First-principles data

CoZn8 in I4/mmm / DFT-r2SCAN / field gradient Vzz (Co): 7.09 ×10²¹ V/m² / field gradient's asymmetry (Co): 0.02 / quadrupole coupling size (Co): 72.0 MHz / highest NQR line (Co): 15.4 MHz
Rb₃Pb₂USe₆ in No. 12 / r2SCAN+rVV10 shifted to the HSE06 gap / calculated onset above band gap: 0.23 eV / onset of direct absorption at 10 per μm: 2.65 eV / direct absorption at 589 nm: 0.73 per μm / efficiency of an ideal solar cell 0.5 μm thick by direct absorption: 17.6 %
CdPdPt₂O₆ in No. 65 / DFT-r2SCAN / electron effective mass: 3.50 electron masses
K(O₂)F₂ in No. 12 / r2SCAN+rVV10 / electrons per atom (filled shells, K 3p): 6.0 / band centre from the valence band top (filled shells, K 3p): -9.47 eV / electrons per atom (filled shells, O 2p): 3.5 / band centre from the valence band top (filled shells, O 2p): -6.23 eV / electrons per atom (filled shells, F 2p): 5.6 / band centre from the valence band top (filled shells, F 2p): -0.74 eV
BaIr₂GaGe in No. 129 / DFT-r2SCAN / nearest neighbours (Ir–Ge): 2.50 Å / nearest neighbours (Ir–Ga): 2.56 Å / nearest neighbours (Ba–Ir): 3.30 Å
Er₆Ni₂Ga in No. 71 / DFT-r2SCAN / absorption of a small sphere in water (400 to 700 nm): 18 μm²/μm³ / absorption of a small sphere in water (700 to 1350 nm): 5.0 μm²/μm³
CsHgRhCl₆ in No. 149 / r2SCAN+rVV10 shifted to the HSE06 gap / onset of direct absorption at 1 per μm: 3.67 eV / calculated onset above band gap: 0.04 eV / onset of direct absorption at 10 per μm: 4.55 eV / direct absorption at 589 nm: 0.00 per μm / efficiency of an ideal solar cell 0.5 μm thick by direct absorption: 0.7 %
Zr₃RhPt₂ZnIn₂ in No. 38 / DFT-r2SCAN / shear modulus: 44.3 GPa / Young's modulus: 120 GPa / Poisson ratio: 0.36 / density: 10.5 g/cm³ / hydrostatic bulk modulus: 136 GPa / universal anisotropy index: 2.8